Simulation summary

At the the RPA on a reaction (on r2SCAN's orbitals) level, LaYH4 in I41/amd (reaction: release_H2) shows an energy to give off H2 by the RPA of 1.89 eV per molecule.